Simulation summary

Crystal & System & Theory & Remark & s-orbital spin population in the atom's PAW sphere [electrons] & p-orbital spin population in the atom's PAW sphere [electrons] & d contribution to the atomic spin moment inside the PAW sphere [electrons] \\
\hline
a-InZnO (In:Zn = 1:1) & In atom (neighbours O at 2.12, 2.15, 2.16, 2.18 and 2.23 Å; nearest metal Zn at 3.01 Å; 4.53 Å from the defect) at an O vacancy holding one H (charge 0; as H on metal; the missing O was bonded to 1 In and 2 Zn; nearest metals Zn at 1.6 Å, In at 2.1 Å, Zn at 2.3 Å, In at 2.9 Å and Zn at 3.4 Å) & LAK on r²SCAN geometries & a learned potential made the glass; this form is never the stable one in HSE06 & 0.002 & 0.004 & 0.001 \\